Calculated properties

| compound | symmetry | method | result |
|---|---|---|---|
| PdPtGa | Pnma | r²SCAN | occupation n_4p per Ga atom 2.1; barycentre of the filled part of the Ga 4p band referenced to the Fermi energy -4.39 eV |
| Hf3VC2As2 | P3m1 | r²SCAN | occupation n_5d per Hf atom 3.0; occupation n_3d per V atom 3.8; barycentre of the filled part of the V 3d band referenced to the Fermi energy -2.12 eV; occupation n_2p per C atom 3.4; barycentre of the filled part of the C 2p band referenced to the Fermi energy -3.46 eV; occupation n_4s per As atom 1.5 |
| titanium tin fluoride TiSnF6 | P2/c | r2SCAN+rVV10 | occupation n_3d per Ti atom 1.7; normalized first moment of the occupied Ti 3d projected density of states about the VBM -4.43 eV; occupation n_5s per Sn atom 1.8; normalized first moment of the occupied Sn 5s projected density of states about the VBM -2.30 eV; occupation n_5p per Sn atom 0.7; normalized first moment of the occupied Sn 5p projected density of states about the VBM -3.28 eV |
| lanthanum platinum boride La3Pt7B2 | R-3m | r²SCAN | occupation n_2p per B atom 2.5; barycentre of the filled part of the B 2p band referenced to the Fermi energy -5.32 eV |
| TiCu4ZnIn2 | P4/mmm | r²SCAN | occupation n_3d per Ti atom 3.0; barycentre of the filled part of the Ti 3d band referenced to the Fermi energy -1.62 eV; occupation n_3d per Cu atom 9.7; barycentre of the filled part of the Cu 3d band referenced to the Fermi energy -3.45 eV; occupation n_3d per Zn atom 10; barycentre of the filled part of the Zn 3d band referenced to the Fermi energy -7.86 eV |
| C7H14N4O5S | P1 | r2SCAN+rVV10 | occupation n_2p per N atom 3.4; normalized first moment of the occupied N 2p projected density of states about the VBM -5.77 eV; occupation n_3p per S atom 4.4; normalized first moment of the occupied S 3p projected density of states about the VBM -1.22 eV |
| intermetallic Sc3Co2RuSn3 | P-62m | r²SCAN | occupation n_3d per Sc atom 1.9; barycentre of the filled part of the Sc 3d band referenced to the Fermi energy -1.78 eV; occupation n_3d per Co atom 7.9; barycentre of the filled part of the Co 3d band referenced to the Fermi energy -1.59 eV; occupation n_4d per Ru atom 7.6; barycentre of the filled part of the Ru 4d band referenced to the Fermi energy -2.17 eV |
| KTh2(PO4)3 | C2/c | r²SCAN | occupation n_3p per P atom 1.0; normalized first moment of the occupied P 3p projected density of states about the VBM -4.89 eV; occupation n_2p per O atom 4.9; normalized first moment of the occupied O 2p projected density of states about the VBM -2.56 eV |
| intermetallic La2RhZn3 | Pmm2 | r²SCAN | occupation n_5d per La atom 2.5; barycentre of the filled part of the La 5d band referenced to the Fermi energy -2.04 eV; occupation n_4f per La atom 0.2; barycentre of the filled part of the La 4f band referenced to the Fermi energy -1.46 eV; occupation n_4d per Rh atom 8.5; barycentre of the filled part of the Rh 4d band referenced to the Fermi energy -2.19 eV |
| Ce3NiPt2InSn2 | Amm2 | r²SCAN | occupation n_5s per Sn atom 1.3; barycentre of the filled part of the Sn 5s band referenced to the Fermi energy -7.60 eV; occupation n_5p per Sn atom 2.7; barycentre of the filled part of the Sn 5p band referenced to the Fermi energy -2.78 eV |
| lanthanum copper telluride La6CuTe5 | C2/m | r2SCAN+rVV10 | occupation n_5d per La atom 2.2; barycentre of the filled part of the La 5d band referenced to the Fermi energy -2.50 eV; occupation n_4f per La atom 0.2; barycentre of the filled part of the La 4f band referenced to the Fermi energy -2.21 eV; occupation n_3d per Cu atom 9.6; barycentre of the filled part of the Cu 3d band referenced to the Fermi energy -3.06 eV |
| barium iridium oxide Ba6Ir5O16 | Cmce | r²SCAN | occupation n_5p per Ba atom 5.9; barycentre of the filled part of the Ba 5p band referenced to the Fermi energy -12.26 eV; occupation n_5d per Ir atom 6.7; barycentre of the filled part of the Ir 5d band referenced to the Fermi energy -3.99 eV; occupation n_2p per O atom 5.0; barycentre of the filled part of the O 2p band referenced to the Fermi energy -4.00 eV |